Computed values

amorphous In-Zn-O with In:Zn = 1:3, Zn atom (bonded to 4 O at 1.97 to 2.14 Å), undefected host, quenched structure no. 6
functional: LAK on r2SCAN geometries
remark: such values missed their lab check; a learned potential made the glass
⁶⁷Zn quadrupole coupling C_Q (eQV_zz/h): 18.7 MHz

Al3Ru2 (I4/mmm, #139), vacancy-mediated migration of Co, Al-site substitutional–vacancy pair, vacancy also on the Al site
functional: PBEsol on r2SCAN geometries
remark: not checked against measurements
solute–vacancy binding enthalpy at 0 K (positive when the pair is bound): 0.19 eV

thermal ALD of MoSi2 on Si-terminated hexagonal MoSi2(10-11) from Mo(CO)6, then SiHCl3, then H2, doses: 10 Pa for 2 s then 100 Pa for 10 s then 100 Pa for 10 s, with 5 s purges
functional: a mean-field microkinetic model on rev-vdW-DF2 (worse than guessing on published processes)
remark: this model missed its lab check; the model has no sink for the precursor's carbon, so any that stays limits growth; some by-products' volatility is assumed; no growth of MoSi2; that may be false, as this functional puts deposition too far uphill
net number of Mo atoms deposited per unit area per cycle at 100 °C: 0.00 atoms/nm²
net number of Si atoms deposited per unit area per cycle at 100 °C: 0.00 atoms/nm²
net number of Mo atoms deposited per unit area per cycle at 200 °C: 0.00 atoms/nm²
net number of Si atoms deposited per unit area per cycle at 200 °C: 0.00 atoms/nm²
net number of Mo atoms deposited per unit area per cycle at 300 °C: 0.00 atoms/nm²
net number of Si atoms deposited per unit area per cycle at 300 °C: 0.00 atoms/nm²

amorphous Al2O3 on amorphous In3GaZn2O8, model's only O atom bonded to two Al and two Zn in the amorphous Al2O3 in a stack
functional: PBEsol on HSE06 geometries
remark: atoms' shifts narrowly missed their lab check; one small model of the interface
O 1s ΔBE (initial state) vs. the a-Al2O3 interior average: 0.74 eV

SiH3N(CH3)2 on the Si-terminated TiSi2(111) slab (Strukturbericht C54, initial Cl adatom density 10.3 per nm²), lateral cell area: 1.36 nm²
functional: rev-vdW-DF2
remark: this method missed its lab check on clean surfaces; the surface itself rearranges; the layer rearranges into a lower form than its reference; it may split as it lands; the layer has a lower arrangement that the search missed; may include a further rebuilding of the surface
adsorption energy ΔE_ads (exothermic negative): -0.50 eV

NTi (Fm-3m, #225), Ga_i center
functional: RPBE on r2SCAN geometries
remark: not checked against measurements
dissolution energy of Ga, referenced to bulk Ga: 10.04 eV

MgZnSe2 (P-4m2), As on Zn's site, an ordered alloy
functional: DD-RSH-CAM
remark: a charge may not be stable
max. stable charge state q: 3 e
lowest stable charge state q: -2 e

single interstitial In atom in a-Ru80P20, atom relaxed after insertion at the largest voids, unweighted mean over sites
functional: PBEsol on r2SCAN geometries
remark: not checked against measurements; a learned potential made the glass; other atoms move most in some hops
solution energy at the easiest hop's saddle against bulk In: 2.86 eV

Re (P63/mmc, #194), vacancy-mediated migration of Sn, Re-site substitutional–vacancy pair, vacancy also on the Re site
functional: optB86b-vdW on r2SCAN geometries
remark: not checked against measurements
Em in the (001) plane: 1.96 eV
Em (3D), upper bound: 2.02 eV
peak energy of the highest impurity–vacancy exchange step, measured from the most strongly bound impurity–vacancy pair: 0.99 eV
solute–vacancy binding enthalpy at 0 K (positive when the pair is bound): 0.56 eV

amorphous HfO2 surface with F at an areal density of 6.7 atoms/nm², F atom (bonded to Hf of the surface) of intact adsorbed ClF3, at a coverage of 0.84/nm²
functional: r2SCAN+rVV10
remark: one small patch, and a learned potential made the glass; the surface is metastable, as it has a lower form; partly dissociated, with a bond stretched by over 18%; at best metastable, as a reacted form is lower
interatomic distance of the F-Hf bond (adsorbate to substrate): 2.14 Å
height relative to the topmost heavy atom of the surface before adsorption: -1.6 Å

OZn, Li_Zn–Li_Zn, charge -1, spin 1/2, about C1 symmetry, nucleus: Li with 4 O at 1.92 to 2.04 Å, part of the defect, 2.04 Å from the atom with the most spin
functional: DFT-HSE06
smallest-magnitude principal value of the ⁷Li hyperfine tensor: 3.09 MHz
intermediate-magnitude principal value of the ⁷Li hyperfine tensor: -5.07 MHz
⁷Li A-tensor eigenvalue with the largest absolute value: -5.82 MHz

ferroelectric Pca2_1 HfO2(001) film sandwiched between Mo(110) electrodes under short-circuit conditions, 8 cation planes thick, bcc Mo strained to fit the film, abrupt single-domain model, polarization counted from cubic fluorite, with 1/2 O added and 1/2 H added for each outermost cation at its top interface, polarized toward the top interface, at the interface that the polarization points away from
functional: r2SCAN+rVV10
remark: not checked against measurements
areal density of O(film)–Mo(electrode) contacts: 19.1 per nm²
d_min(O_film–Mo_electrode): 2.07 Å
mean interfacial bond length between film O and electrode Mo: 2.19 Å
areal density of Hf(film)–Mo(electrode) contacts: 28.0 per nm²
d_min(Hf_film–Mo_electrode): 2.93 Å
mean interfacial bond length between film Hf and electrode Mo: 3.42 Å

alpha-As2Te3, N_i center
functional: DD-RSH-CAM
remark: this charge state isn't settled
nearest-neighbour N–As distance, charge state +1: 1.86 Å

Al-As bond breaking by H3PO4(aq) in AlAs modeled as an Al(OH)2(H2O)-AsH2 cluster, 3 additional explicit H₂O, etchant at 1 mol L⁻¹, path starting with binding of the new group at the metal center
functional: ωB97M-V/SMD//B3LYP-D4
remark: this method missed its lab check; the change with temperature is unreliable; the metal has fewer neighbors than in many solids, so may react far more easily than its film; the metal may hold too few waters; ωB97M-V's barriers on metals are below measured ones
Gibbs free energy barrier at 80 °C (largest rise from the reactants or any preceding minimum): 57.6 kJ mol⁻¹
common logarithm of the transition-state theory (TST) rate per bond per second in 1 molar etchant at 80 °C: 4.3
Gibbs free energy barrier at 160 °C (largest rise from the reactants or any preceding minimum): 60.0 kJ mol⁻¹
common logarithm of the transition-state theory (TST) rate per bond per second in 1 molar etchant at 160 °C: 5.7

Ir(111), with a quarter layer of O in fcc hollows (2×2), recoil ejection of IrO from the surface, kick along the outward normal to the group IrO as a whole with ligands that it shared with its neighbours, which has 9 Ir-Ir and 2 O-Ir bonds to the surface and whose Ir lies 1.22 Å below the highest atom, 1.02 nm² cell at 0 K, one trajectory after a recoil of 9.908 eV
functional: r2SCAN molecular dynamics
net spin moment inside the atomic spheres of the IrO at 202.57 fs: 2.49 μB
net spin moment inside the atomic spheres of the IrO at 258.25 fs: 2.60 μB

Ta2N (P-31m), Ge on N's site, the lowest of the inequivalent sites, rich limits set by the pure elements or spontaneous vacancies, ignoring other compounds
functional: optB86b-vdW on r2SCAN geometries
remark: not checked against measurements
Ge impurity formation energy in the Ta-rich limit, referenced to bulk Ge: 3.09 eV
Ge impurity formation energy in the N-rich limit, referenced to bulk Ge: 6.19 eV